DFT results

1. isolated neutral Sc–Tl atom pair, state: lowest found, ratio: interaction energy / unscreened nuclear repulsion energy: scalar-relativistic r²SCAN (remark: not checked against measurements) screening function (0.3 Å apart) 0.118, screening function (0.35 Å apart) 0.0922, screening function (0.4 Å apart) 0.0725, screening function (0.45 Å apart) 0.0577, screening function (0.5 Å apart) 0.0467, screening function (0.6 Å apart) 0.0316
2. gaseous In(C5Me5), name: (pentamethylcyclopentadienyl)indium: ωB97M-V without VV10//ωB97X-D3(BJ) dipole moment 0.25 D
3. the reaction CH3OH* → CH3O* + H* on Ir(111): RPBE//rev-vdW-DF2 (remark: not checked against measurements) reaction energy (each species adsorbed separately) 0.36 eV
4. the gas-phase dissociation ZrCpMe⁻ → ZrCp⁻ + CH3: ωB97M-V//ωB97X-D3(BJ) (remark: not checked against measurements; a ground state's spin is unsure; spin-contaminated) dissociation energy at 0 K 2.85 eV
5. the aqueous equilibrium [Ag(CN)2]⁻ + CN⁻ ⇌ [Ag(CN)3]²⁻, ligand, in any protonation state: cyanide: ωB97M-V/SMD//B3LYP-D4 with 12 explicit outer waters plus a DLPNO-CCSD(T) correction found without them (remark: the same calculation in ωB97M-V/SMD missed its lab check; the method's mean absolute error on like measurements is 2.3 log units) log10 of the binding constant at 25 °C 2.7
6. unsupported 8-cation-layer ZrO2 (011) slab cleaved from the monoclinic P21/c phase, 38 Å² surface cell, 1 HF added to each of the top and bottom faces: PBEsol on r²SCAN+rVV10 geometries (remark: not checked against measurements; sensitive to the arrangement of H) magnitude of the difference between its faces' vacuum levels 0.00 eV
7. aqueous conversion of [Al(C2H5O7P2)(OH)(H2O)3]⁻ (octahedral, singlet, ligand bound by 2 phosphoryl O, protonated at alcohol O and phosphoryl O) to [Al(C2H5O7P2)(OH)(H2O)2]⁻ (trigonal bipyramidal, singlet, ligand bound by 2 phosphoryl O, protonated at alcohol O and phosphoryl O), balanced by liquid water; ligand, in any protonation state: 1-hydroxyethane-1,1-diphosphonate: PBE0-D3(BJ)/SMD//B3LYP-D4 with no outer waters (remark: not checked against measurements) standard Gibbs energy change at 25 °C -0.3 kJ/mol
8. TaCl5(NH3)⁺ → TaCl5⁺ + NH3 (gas phase): ωB97M-V//ωB97X-D3(BJ) (remark: not checked against measurements) dissociation energy at 0 K 1.72 eV
9. Pca2₁ Hf0.5Zr0.5O2 with 3.12% Sr on cation sites, compensated by vacancies on 1.56% of O sites, biaxially strained (+3%) (001) film, one Zr16Hf15SrO63 special quasi-random supercell, monodomain state, direction 1 the long axis and direction 3 the polar axis, with P measured from fluorite: r²SCAN+rVV10 (remark: not checked against measurements) piezoelectric constant d33,f of a clamped film (along its normal) -8.98 pm/V
10. interstitial H in amorphous In2O3, mean over samples: HSE06 (relaxed in HSE06) + transition-state theory with r²SCAN prefactors (remark: a learned potential made the glass; the activation energy is too high, to judge by measurements) log10 of the defect's diffusivity in cm²/s (charge +1, at 100 °C) -18.1, log10 of the defect's diffusivity in cm²/s (charge +1, at 200 °C) -14.6, log10 of the defect's diffusivity in cm²/s (charge +1, at 300 °C) -12.3, log10 of the defect's diffusivity in cm²/s (charge +1, at 400 °C) -10.7
11. OH-terminated amorphous SiO2 (4.1 OH nm⁻²), tetraisopropoxohafnium adsorbed on a full inhibitor layer of (dimethylamino)trimethylsilane (bound by SiMe3(NMe2) + H* → SiC3H9* + C2H7N; 2.8 per nm²), supercell area of 1.45 nm²: r²SCAN+rVV10 (remark: not checked against measurements; one patch of a glass that a learned potential made; the slab has a lower form) molecular adsorption energy (negative if bound) -0.83 eV
12. gas-phase reaction WF5 + SiH4 → WHF4 + SiH3F: PBE0-D3(BJ) magnitude of the transition state's imaginary frequency 289 cm-1, Si-H distance in the transition state (breaking bond) 1.750 Å, W-F distance in the transition state (breaking bond) 2.045 Å, W-H distance in the transition state (forming bond) 1.834 Å, F-Si distance in the transition state (forming bond) 1.892 Å
13. bare Co(0001), reaction HfCp(NMe2)3 → C11H22HfN3* + H* (by C-H scission; HfCp(NMe2)3 = (cyclopentadienyl)tris(dimethylamido)hafnium), 0.84 nm² cell: r²SCAN+rVV10 (remark: crowded by its periodic images) C-H distance at the transition state (a bond that the reaction breaks) 1.58 Å, lower bound on the transition state's imaginary frequency 872 cm-1, zero-point correction to the transition-state energy (relative to the separated reactants) -0.22 eV
14. hydroxylated α-Al2O3(0001) surface with 15.3 bridging OH groups per nm², band of the O-H stretch of hydrogen-bonded OH bonded to two Al and Hf (the higher in wavenumber of 2 such; one mode per cell) at the reacting site after the step O-HfCl3* + H2O → O-HfCl2(OH)* + HCl (earlier: HfCl4 binds at O-H and loses Cl as HCl), simulation cell of 1.4 nm²: r²SCAN+rVV10 (remark: not checked against measurements; the product may have lower forms) infrared intensity (per cell, field normal to the surface) 3.8 km/mol
15. pristine TiN (100) facet, C atom (bonded to H, O and 2 C) of intact adsorbed iPrOH, surface concentration Γ = 0.86 nm⁻²: r²SCAN+rVV10 bond length C-H 1.10 Å, bond length C-O 1.45 Å, bond length C-C 1.51 Å, height above the adsorbate-free surface's top heavy atom 3.1 Å
16. cubic tantalum (Im-3m), fluorine diffusing interstitially, HF/H2 atmosphere at 1 bar per gas, treated as a dilute solid solution with no compound precipitation: r²SCAN+rVV10 + harmonic transition-state theory on rescaled r²SCAN geometries and vibrations (remark: not checked against measurements) log10 of the permeability in atoms/(m s) (100 °C) -0.5, log10 of the permeability in atoms/(m s) (400 °C) 7.6, log10 of the permeability in atoms/(m s) (800 °C) 11.4
17. hydrogenated silicon nitride glass (SiN:H, H atomic fraction 20%) represented by Si44N62H26, reaction Si-H + H2 → Si-H + H2 of one molecule with one Si-H bond, at one Si–H bond of length 1.48 Å chosen for a low saddle-point energy, with nearest neighbours 1 H and 3 N for the attacked atom and 1 Si for the leaving atom: r²SCAN on r²SCAN+rVV10 geometries (remark: barely checked against measurements; the glass is a bond-switching model; other bonds change too; probably about 0.2 eV too low, to judge by coupled cluster on molecules) transition-state energy (relative to the free gas and the empty glass) 1.79 eV, activation barrier (from the molecule's lowest state beside the bond) 1.86 eV
18. Mo (Im-3m), coherent twin boundary on (112), under 2% compressive biaxial strain in the plane: RPBE on r²SCAN geometries (remark: not checked against measurements) fault energy 508 mJ/m²
19. isolated neutral Re–Au atom pair, energies in the center-of-mass system, classical scattering by the repulsive branch of the lowest state identified: scalar-relativistic r²SCAN (remark: not checked against measurements) momentum-transfer cross section (at 100 eV) 5.53 Å², momentum-transfer cross section (at 300 eV) 3.71 Å², momentum-transfer cross section (at 1000 eV) 2.24 Å², momentum-transfer cross section (at 3000 eV) 1.32 Å²
20. amorphous HfO2 with 6.7 OH per nm², reaction O-H* + MoOF4 → O-MoF4(OH)*, 1.19 nm² cell: r²SCAN+rVV10 (remark: this method missed its lab check on barriers; a higher saddle may lie on the way; includes a rearrangement of the surface; one patch of a glass that a learned potential made; other bonds change too; the adsorbed molecule has a nearly broken bond; the saddle may be that of another motion) activation barrier (from the adsorbed state) 1.37 eV
21. the gas-phase dissociative electron attachment e⁻ + BMe(OMe) → B(OMe) + CH3⁻: CCSD(T)//ωB97X-D3(BJ) (remark: not checked against measurements) thermochemical threshold energy at 0 K 2.22 eV
22. HfSiO4 in the amorphous state, reaction Hf-O + H2O → Hf-OH + H-O of one molecule with one Hf-O bond, single typical site: bond length 2.07 Å, Hf under attack with 6 O neighbors, departing O with 3 Hf neighbors and angles to the bond of 98° and 138°: PBE0-D3(BJ) on r²SCAN+rVV10 geometries (remark: barely checked against measurements; a learned potential made the glass; other bonds change too; probably about 0.2 eV too low, to judge by coupled cluster on molecules; the search is unsure in glasses with a metal; includes the molecule's move from another atom, where it may react more easily; the attacked bond doesn't fully break) activation barrier (from the molecule's lowest state beside the bond) 1.41 eV
23. amorphous In-Ga-Zn-O (In:Ga:Zn = 1:3:2), O atom (of those within 4 Å) whose 1s level changes most at an O vacancy (charge 0): LAK on r²SCAN geometries (remark: such values missed their lab check; a learned potential made the glass) size of the quadrupole coupling C_Q of ¹⁷O (mean over 18 sites) 4.14 MHz, size of the quadrupole coupling C_Q of ¹⁷O (lowest of 18 sites) 1.55 MHz, size of the quadrupole coupling C_Q of ¹⁷O (highest of 18 sites) 5.78 MHz, scatter (1σ) of the size of the quadrupole coupling C_Q of ¹⁷O (over 18 sites) 1.20 MHz, size of the quadrupole coupling C_Q of ¹⁷O (mean over the 4 sites where it's bonded to 2 Ga and 1 Zn) 4.62 MHz, size of the quadrupole coupling C_Q of ¹⁷O (mean over the 3 sites where it's bonded to 1 Ga and 3 Zn) 3.26 MHz
24. gas-phase conversion of SiHCl3 to SiCl4 via protonolysis by HCl with release of H2: transition-state theory with Eckart tunneling on PBE0-D3(BJ)//ωB97X-D3(BJ) (remark: the same calculation in ωB97M-V missed its lab check on rates) log10 of the rate constant in cm³ molecule⁻¹ s⁻¹ (100 °C, high-pressure limit) -35.4, log10 of the rate constant in cm³ molecule⁻¹ s⁻¹ (200 °C, high-pressure limit) -30.7, log10 of the rate constant in cm³ molecule⁻¹ s⁻¹ (300 °C, high-pressure limit) -27.6, log10 of the rate constant in cm³ molecule⁻¹ s⁻¹ (400 °C, high-pressure limit) -25.3
25. single adatom of Y on a one-layer-thick MoS2 sheet: r²SCAN+rVV10 distance to the nearest S atom (at the easiest hop's saddle) 2.36 Å, height above the clean surface's outermost atom (at the easiest hop's saddle) 1.49 Å, Bader charge (at the easiest hop's saddle) 1.67 e, magnitude of its Hirshfeld spin moment (at the easiest hop's saddle) 0.30 μB
26. wurtzite AlN co-doped with Mg (8.33% of cation sites) and Hf (8.33% of cation sites), (0001) film, 0% biaxial strain, one Al40Mg4Hf4N48 SQS, single-domain: DFT (PBEsol) (remark: not checked against measurements) piezoelectric constant e33 2.00 C/m², piezoelectric constant e31 -0.70 C/m², piezoelectric constant e15 -0.33 C/m², piezoelectric constant e31,f of a clamped film -1.52 C/m²
27. amorphous In-Ga-Zn oxide (In:Ga:Zn = 3:1:1), Zn atom (bonded to 5 O; 3.86 Å from the defect) at an O vacancy (charge 0; the missing O was bonded to 3 In and 1 Ga; nearest metals In at 1.7 Å, Ga at 1.7 Å, In at 2.6 Å, In at 2.8 Å and In at 3.5 Å): r2SCAN meta-GGA (remark: such values missed their lab check; a learned potential made the glass) quadrupole coupling C_Q of ⁶⁷Zn -24.7 MHz, field-gradient asymmetry η 0.72
28. peracetic acid oxidation of the Si-H bond of SiH3-H in water, concerted oxidation with 3 additional explicit waters, etchant concentration 1 mol L⁻¹: DLPNO-CCSD(T)/CBS//B3LYP-D4 plus ωB97M-V/SMD solvation (remark: this method missed its lab check; the change with temperature is unreliable) log10 of the Eyring rate per bond in s⁻¹ (80 °C, 1 mol/L of etchant) -8.4
29. HfAl (Cmcm), jump of one host Hf atom into a neighboring Hf vacancy, 3.25 Å jump with fractional vector 1, 0, 0: RPBE + a wind-force scattering model (remark: the same calculation in r2SCAN missed its lab check; its sign is often wrong in transition metals) electron-wind coefficient K, the wind's effective charge times the resistivity (negative if pushed along the electron flow) (current along the jump) 78 μΩ cm
30. bare W(110), inhibitor layer of trimethoxy(propyl)silane (bound by Si(nPr)(OMe)3 → SiC5H13O2* + CH2O* + ½ H2), 1.48 nm² cell: RPBE//r²SCAN+rVV10 (remark: r2SCAN+rVV10 missed its lab check on layers' densities and losses) reaction energy per added molecule (from 0 to 0.7 per nm²) -0.47 eV, reaction energy per added molecule (from 0.7 to 1.3 per nm²) 0.19 eV
31. β-Si3N4(0001) with 6.0 Cl and 6.0 NH per nm², reaction Cl* + BuSH → SBu* + HCl (BuSH = butanethiol), 1.50 nm² cell, gas at 10 Pa: transition-state theory on HSE06-D3(BJ)//r²SCAN+rVV10 (remark: not checked against measurements) Arrhenius activation energy of desorption of the gaseous product (250 °C) 0.16 eV, log10 of the rate constant of desorption of the gaseous product in s⁻¹ (250 °C) 12.7
32. Si–O bond cleavage in the aluminum silicate cluster model Si(OH)3–OAl(OH)2(H2O) by F⁻ in aqueous solution, microsolvated by 3 extra waters, 1 mol/L etchant, associative route: LC-ωPBE-D3(BJ)/SMD//B3LYP-D4 (remark: this method missed its lab check; the change with temperature is unreliable; the metal has fewer neighbors than in many solids, so may react far more easily than its film; the metal may hold too few waters; forms with a further bridge, which can be much lower, were left out) log10 of the Eyring rate per bond in s⁻¹ (80 °C, 1 mol/L of etchant) 2.6